Simulation summary

* bare Mo(110), reaction C3H8N* + H2 → NMe3 + H* at a full inhibitor layer of trimethylamine (bound by NMe3 → C3H8N* + ½ H2; 3.3 per nm²), 1.54 nm² cell, gas at 10 Pa: transition-state theory on rev-vdW-DF2//r2SCAN+rVV10 (remark: r2SCAN+rVV10 missed its lab check on layers' densities and losses) Arrhenius activation energy for desorption of the gaseous product at 250 °C 0.59 eV, log10 k in s⁻¹ for the product desorption step at 250 °C 11.4